Cd7S5Se2 in #119 by DD-RSH-CAM -> calculated largest E_g near the Fermi energy 2.280 eV, calculated HOMO-LUMO energy gap ΔE_HL 2.280 eV